{"compound": "Nb2WSi3C6", "space_group": "No. 156", "system": "point defect Ge_C (site 1 of 6), 1 in every 24 substituted", "method": "vdW-DF2", "mean density of states in a window of roughly ±0.4 eV centred on EF [states/eV per atom]": 0.316}
{"compound": "Li2NiO2", "system": "(0001) film, about 10 Å thick", "method": "OFR2", "ionization potential (IP) [eV]": 2.54}
{"compound": "MgZn3STe3", "space_group": "No. 38", "method": "PET-MAD-S 1.6 (machine-learned potential)", "shear modulus (VRH average) [GPa]": 20.93, "modulus of elasticity (Hill average) [GPa]": 54.65, "isotropic Poisson ratio (VRH)": 0.305, "longitudinal wave speed cL in a polycrystal [km s⁻¹]": 3.932, "polycrystalline shear wave velocity [km s⁻¹]": 2.081, "ΘD (elastic) [K]": 230.1}
{"compound": "Ca3MgAg2", "space_group": "No. 123", "system": "neutral point defect V_Ca (8-fold site), periodic cell with 24 atoms", "method": "r²SCAN", "mean density of states in a window of roughly ±0.4 eV centred on EF [states/eV per atom]": 0.669}
{"compound": "LaPtGa2", "system": "slab model of the (001) surface, ~9 Å thick, indexed on the ordered crystal's axes, outermost Ga replaced by Sn", "method": "r²SCAN", "mean density of states in a window of roughly ±0.2 eV centred on EF [states/eV per atom]": 0.713}
{"compound": "AlB2As3", "space_group": "No. 156", "system": "neutral point defect As_Al, pure-element reservoirs, 54-atom supercell", "method": "GGA-PBEsol", "formation enthalpy [eV]": 1.65}
{"compound": "YCu4P2", "space_group": "No. 136", "system": "(001)-oriented surface, d_slab = 9.4 Å", "method": "optB86b-vdW", "mean density of states in a window of roughly ±0.2 eV centred on EF [states/eV per atom]": 0.356}
{"compound": "CsKZnSn", "space_group": "Amm2", "system": "Ba substituting for K, 1 in 8", "method": "HSE06", "calculated width of the largest electronic gap close to EF [eV]": 0.455, "calculated gap between the highest occupied and lowest unoccupied levels [eV]": 0.000}
{"compound": "Mg3HfNi4", "space_group": "P4/mmm", "system": "neutral H interstitial, 32-atom cell", "method": "r²SCAN", "mean density of states in a window of roughly ±0.4 eV centred on EF [states/eV per atom]": 0.552}
{"compound": "Mo2ReSSe5", "space_group": "No. 8", "system": "2D sheet, 1L", "method": "r2SCAN+D3(BJ)", "remark": "doubtful: the average over energy may be far from the value at the Fermi level itself, and can even change the other way", "mean density of states in a window of roughly ±0.2 eV centred on EF [states/eV per atom]": 0.591}
{"compound": "AcZnPO", "space_group": "No. 166", "method": "r²SCAN", "lattice parameter a [angstrom]": 4.124, "c [angstrom]": 32.45}
{"compound": "HfSb", "space_group": "No. 198", "method": "GGA-PBEsol", "incompressibility [GPa]": 121}
{"compound": "Co5CuGa4", "space_group": "No. 123", "system": "(110)-oriented surface, d_slab = 6.0 Å", "method": "HSE06", "mean density of states in a window of roughly ±0.2 eV centred on EF [states/eV per atom]": 0.200, "spin polarization ratio near the Fermi energy [%]": 20.61, "largest local magnetic moment (spin contribution) [μB]": 1.823}
{"compound": "NiCuZnAl", "space_group": "No. 99", "system": "neutral point defect V_Zn, periodic cell with 32 atoms", "method": "GGA-PBEsol", "mean density of states in a window of roughly ±0.4 eV centred on EF [states/eV per atom]": 0.371}
{"compound": "TaPt4", "space_group": "I4/m", "method": "r2SCAN+SOC", "remark": "doubtful: it includes the strain energy of another functional's geometry", "formation energy from the elements [eV atom⁻¹]": -0.58}
{"compound": "Sc4Cu4PO7", "space_group": "No. 187", "system": "middle one of the dopant pairs", "method": "HISS", "calculated width of the largest electronic gap close to EF [eV]": 1.878, "calculated gap between the highest occupied and lowest unoccupied levels [eV]": 0.637, "net spin magnetic moment per cell [μB]": 2, "largest local magnetic moment (spin contribution) [μB]": 0.300}